DFT results

Within PBEsol, the Co1 Fe1 Zn1 (100) surface in I4mm (11.4 Å thick layer) is found to have a surface energy of 2.37 J m⁻².
Tl replacing Hg (Tl(Hg)) in Hg1 S2 Se1 Zn2 in P3m1 (1 out of 4) was studied in RS-DDH (remark: doubtful), where its net spin magnetic moment per cell equals 0.500 μB and its largest atomic spin magnetic moment equals 0.124 μB.